Simulation summary

- Rh3YLa2C6 (C2, No. 5): SG4 (remark: doubtful: it includes the strain energy of another functional's geometry) energy of mixing from YRhC2 and LaRhC2 in the Amm2 structure 14.72 meV/atom